RPBE//rev-vdW-DF2 predicts that the reaction Ni(CH2CHCH)(Cp)* → Ni(Cp)* + CH2CHCH* on Si-terminated NiSi2(111) (remark: this method puts whole depositions too far uphill) has a reaction energy (each species adsorbed separately) of -0.72 eV.
HSE06 on r2SCAN geometries gives an O atom (neighbours In at 2.04 Å (which has 4 O), Zn at 2.05 Å (5 O), Zn at 2.06 Å (4 O), In at 2.20 Å (4 O); 2.32 Å from the defect) at an O vacancy holding one H (charge +1; as H on metal; the missing O was bonded to 4 In; nearest metals In at 1.9 Å, In at 2.2 Å, In at 2.5 Å, Zn at 2.9 Å and In at 2.9 Å) in amorphous indium zinc oxide with an atomic In:Zn ratio of 1:2 (remark: such values missed their lab check; a learned potential made the glass) a quadrupole coupling C_Q of ¹⁷O of 4.24 MHz and a field-gradient asymmetry η of 0.27.
r²SCAN gives an In atom (neighbours O at 2.03, 2.11, 2.21 and 2.62 Å; nearest metal Ga at 3.37 Å; 1.85 Å from the defect) with the most spin in its sphere at an O vacancy (charge +1; the missing O was bonded to 2 In and 1 Ga; nearest metals In at 1.8 Å, In at 2.1 Å, Ga at 2.3 Å, In at 3.0 Å and Ga at 3.4 Å) in amorphous indium gallium zinc oxide with an atomic ratio of In:Ga:Zn = 3:2:1 (remark: not checked against measurements; a learned potential made the glass; it may ionize in a larger cell; this method's Ga and In couplings were 30 to 70% too small in two measured radicals; the isotropic part lacks core polarization; this form is never the stable one in HSE06) an isotropic ¹¹⁵In hyperfine coupling of 4391 MHz, a principal ¹¹⁵In hyperfine value (smallest in size) of 4304 MHz, a principal ¹¹⁵In hyperfine value (middle in size) of 4308 MHz and a principal ¹¹⁵In hyperfine value (largest in size) of 4560 MHz.
HSE06 on r2SCAN+rVV10 geometries predicts that an antiparallel bilayer of PtS2 on H-MoTe2 in AbA CbA stacking (stacking notation starts at the bottom, capitals mark anions, common in-plane lattice imposed on the layers) (remark: not checked against measurements) has a calculated band gap of 1.05 eV.
ωB97M-V/C-PCM//B3LYP-D4 gives the aqueous cleavage of the Ge-Si bond of Ge(OSiH3)3-SiH3 (a cluster model of SiGe under its native oxide) by HF2⁻ (3 further explicit waters, etchant at 1 mol/L, associative path) (remark: this method missed its lab check; B3LYP-D4 and ωB97M-V disagree, so the saddle may be misplaced; ωB97M-V's barriers for Ge and SiGe are far above those from measured etch rates) a Gibbs energy barrier at 25 °C (largest rise from the reactants or any minimum reached first) of 171.2 kJ/mol and a log10 of the Eyring rate per bond in s⁻¹ (25 °C, 1 mol/L of etchant) of -17.2.
HSE06 ΔSCF on r2SCAN geometries predicts that a Ga atom (with a share of the trapped electrons; neighbours O at 1.87, 1.87, 2.16 and 2.34 Å; nearest metal Ga at 2.68 Å; 1.59 Å from the defect) at an O vacancy (charge 0; the missing O was bonded to 2 Ga and 1 Zn; nearest metals Ga at 1.6 Å, Ga at 1.6 Å, Zn at 2.4 Å, Zn at 3.2 Å and Zn at 3.6 Å) in amorphous In-Ga-Zn oxide (In:Ga:Zn = 1:1:2) (remark: not checked against measurements; a learned potential made the glass) has a core-level Ga 2p binding-energy shift (relative to its element's mean in the defect-free film) of -0.18 eV.
PBE0-D3(BJ) gives gaseous TiF4(PMe3) a dipole moment of 6.19 D, a HOMO energy of -7.66 eV, a calculated HOMO-LUMO gap of 5.55 eV, a zero-point energy of 324.3 kJ/mol, a standard entropy at 298 K of 478 J/(mol K) and a harmonic wavenumber of the strongest infrared band of 715 cm-1.
RPBE ΔSCF on r2SCAN+rVV10 geometries gives a Si atom (in SiH3; bonded to 3 H, and to 3 Mo of the surface) of the adsorbed product of the step SiH4 → SiH3* + H* on Mo(110) (clean surface) (0.89 nm⁻² coverage) (remark: its lab check passed, but had no case like this; the product may have lower forms) a core-level Si 2p3/2 binding energy (from the Fermi level, calibrated to one measured line) of 99.74 eV.